{"formula": "amorphous Si3N4 with 4.3 NH2 and 4.3 NH per nm²", "case": "tetrakis(dimethylamido)titanium adsorbed on a full inhibitor layer of acetic acid (bound by AcOH + NH2* → C2H3O2* + NH3; 4.3 per nm²), 1.16 nm² cell", "xc": "transition-state theory on r2SCAN+rVV10", "remark": "not checked against measurements; one patch of a glass that a learned potential made; the slab has a lower form; with estimated vibrations", "Arrhenius E_a for molecular desorption at 250 °C [eV]": 0.76, "log10 A (s⁻¹), molecular desorption, 250 °C": 18.8, "log10 of the molecular desorption rate constant in s⁻¹ at 150 °C": 9.8, "log10 of the molecular desorption rate constant in s⁻¹ at 250 °C": 11.5, "log10 of the molecular desorption rate constant in s⁻¹ at 350 °C": 12.7}
{"formula": "amorphous SiO2 with 4.1 OH per nm²", "case": "ZrCl4 adsorbed on a full inhibitor layer of (dimethylamino)trimethylsilane (bound by SiMe3(NMe2) + H* → SiC3H9* + C2H7N; 2.8 per nm²), 1.45 nm² cell", "xc": "transition-state theory on HSE06-D3(BJ)//r2SCAN+rVV10", "remark": "not checked against measurements; one patch of a glass that a learned potential made; the slab has a lower form; with estimated vibrations", "Arrhenius E_a for molecular desorption at 250 °C [eV]": 0.59, "log10 of the molecular desorption rate constant in s⁻¹ at 150 °C": 9.3, "log10 of the molecular desorption rate constant in s⁻¹ at 250 °C": 10.7, "log10 of the molecular desorption rate constant in s⁻¹ at 350 °C": 11.6}
{"formula": "amorphous Al2O3 with 7.2 OH per nm²", "case": "Mo(CO)6 adsorbed on a full inhibitor layer of hexafluoroacetylacetone (enol) (bound by Hhfac + OH* → C5HO2F6* + H2O; 2.7 per nm²), less one molecule per cell,, 1.11 nm² cell", "xc": "transition-state theory on ωB97M-V//r2SCAN+rVV10", "remark": "not checked against measurements; one patch of a glass that a learned potential made; the slab has a lower form; with estimated vibrations", "Arrhenius E_a for molecular desorption at 250 °C [eV]": 0.48, "log10 of the molecular desorption rate constant in s⁻¹ at 150 °C": 10.7, "log10 of the molecular desorption rate constant in s⁻¹ at 250 °C": 11.8, "log10 of the molecular desorption rate constant in s⁻¹ at 350 °C": 12.5}
{"formula": "bare Ru(0001)", "case": "tricarbonyl(trimethylenemethane)ruthenium adsorbed on a full inhibitor layer of benzotriazole (bound by benzotriazole → C6H5N3*; 1.9 per nm²), 1.57 nm² cell", "xc": "transition-state theory on r2SCAN+rVV10", "remark": "not checked against measurements; with estimated vibrations", "Arrhenius E_a for molecular desorption at 250 °C [eV]": 0.71, "log10 A (s⁻¹), molecular desorption, 250 °C": 17.6, "log10 of the molecular desorption rate constant in s⁻¹ at 150 °C": 9.0, "log10 of the molecular desorption rate constant in s⁻¹ at 250 °C": 10.7, "log10 of the molecular desorption rate constant in s⁻¹ at 350 °C": 11.8}
{"formula": "W (110), bare", "case": "Mo(CO)6 adsorbed on a full inhibitor layer of pyrrole (bound by pyrrole → C4H4N* + ½ H2; 4.7 per nm²), slab cell with a surface area of 1.48 nm²", "xc": "transition-state theory on rev-vdW-DF2//r2SCAN+rVV10", "remark": "not checked against measurements; with estimated vibrations", "Arrhenius E_a for molecular desorption at 250 °C [eV]": 0.44, "log10 of the molecular desorption rate constant in s⁻¹ at 150 °C": 11.2, "log10 of the molecular desorption rate constant in s⁻¹ at 250 °C": 12.2, "log10 of the molecular desorption rate constant in s⁻¹ at 350 °C": 12.9}
{"formula": "amorphous HfO₂ with 6.7×10¹⁴ OH/cm²", "case": "1,2-ethanedithiol adsorbed, slab cell with a surface area of 1.19 nm²", "xc": "transition-state theory on r2SCAN+rVV10", "remark": "not checked against measurements; one patch of a glass that a learned potential made", "Arrhenius E_a for molecular desorption at 250 °C [eV]": 1.08, "log10 A (s⁻¹), molecular desorption, 250 °C": 17.3, "log10 of the molecular desorption rate constant in s⁻¹ at 150 °C": 4.4, "log10 of the molecular desorption rate constant in s⁻¹ at 250 °C": 6.9, "log10 of the molecular desorption rate constant in s⁻¹ at 350 °C": 8.5, "log10 of the molecular desorption rate constant in s⁻¹ at 450 °C": 9.7}